DFT results

According to DFT (r2SCAN), intermetallic MgZrNiPt in F-43m has a real part of the dielectric constant at a wavelength of 633 nm of -0.24 and a dielectric loss factor ε″ at 633 nm wavelength of 11.

At the DFT (r2SCAN) level, hafnium titanium carbide (HfTi2C3) in P-3m1 shows a real part of the dielectric constant at a wavelength of 633 nm of 4.8 and a dielectric loss factor ε″ at 633 nm wavelength of 16.

At the DFT (r2SCAN) level, Ni9Ge2Sb in P4/mmm shows a real part of the dielectric constant at a wavelength of 633 nm of -15 and a dielectric loss factor ε″ at 633 nm wavelength of 26.

According to DFT (r2SCAN), tantalum nickel phosphide (Ta4NiP) in I422 has a real part of the dielectric constant at a wavelength of 633 nm of 3.6 and a dielectric loss factor ε″ at 633 nm wavelength of 20.